low-density non-crystalline InGaZnO4 (mass density 5.53 g/cm³), O atom (neighbours In at 2.10 Å (which has 5 O), In at 2.17 Å (5 O), In at 2.26 Å (6 O), In at 2.35 Å (6 O); 2.31 Å from the defect) at an O vacancy (charge +2; the missing O was bonded to 2 In and 2 Ga; nearest metals In at 2.3 Å, Ga at 2.5 Å, In at 2.6 Å, Ga at 3.0 Å and Ga at 3.3 Å) by r2SCAN ΔSCF (remark: not checked against measurements; a learned potential made the glass; without the cell's charged background, about 0.2 eV higher per unit of positive charge) -> O 1s core-level binding energy shift relative to the O average in the defect-free film 0.29 eV